First-principles data

We ran rSCAN on YSc2In2N5 [No. 160] (remark: doubtful: it includes the strain energy of another functional's geometry) and found that its formation energy is -1.24 eV per atom.
We ran LDA on HgMnSeTe [No. 166] and found that its formation energy is -0.13 eV per atom.
When Fe3AlH [No. 221] is calculated with PBE (remark: doubtful: it includes the strain energy of another functional's geometry), the formation energy is -0.15 eV per atom.
We ran RPBE on FeReS4 [No. 10] (remark: doubtful: it includes the strain energy of another functional's geometry) and found that its formation energy is -0.21 eV per atom.
We ran PBE on YLuO3 [No. 167] and found that its formation energy is -3.36 eV per atom.
We ran PBE on FeNiB2 [No. 31] (remark: doubtful: it includes the strain energy of another functional's geometry) and found that its formation energy is -0.28 eV per atom.
We ran r²SCAN on RuCoB2 [No. 119] (remark: doubtful: it includes the strain energy of another functional's geometry) and found that its formation energy is -0.21 eV per atom.
When Co3NiGeSi3 [No. 146] is calculated with PBE, the formation energy is -0.46 eV per atom.
We ran SevenNet-0 (machine-learned potential) on Li2NbSbO6 [No. 146] and found that its formation energy is -2.10 eV per atom.
We ran PBE on Al2InGaO6 [No. 187] and found that its formation energy is -1.96 eV per atom.
When HfTiNbN3 [No. 156] is calculated with PBE, the formation energy is -1.50 eV per atom.
We ran PBE on NbVN2 [P-6] (remark: doubtful: it includes the strain energy of another functional's geometry) and found that its formation energy is -1.12 eV per atom.
We ran PET-OMat-S+D3(BJ) (machine-learned potential) on YScInN3 [No. 63] and found that its formation energy is -1.27 eV per atom.
We ran optB88-vdW on ordered In0.75Al0.25Sb [No. 8] (Cm-ordered, unlike-pair fraction 38%) (remark: doubtful: it includes the strain energy of another functional's geometry) and found that its formation energy is -0.12 eV per atom.
We ran MACE-MPA-0 (machine-learned potential) on protactinium nitride (PaN) [No. 186] and found that its formation energy is -1.16 eV per atom.
We ran LDA on GaP [I-4m2] (remark: doubtful: it includes the strain energy of another functional's geometry) and found that its formation energy is 0.02 eV per atom. Experimentally, GaP (zincblende, F-43m) has a formation enthalpy of -102.5 kJ/mol (300 K).